First-principles data

We ran WC on Y2Ga4ScAlN8 in Amm2, orthorhombic (remark: doubtful: it includes the strain energy of another functional's geometry) and found that its ΔEf is -1.13 eV per atom.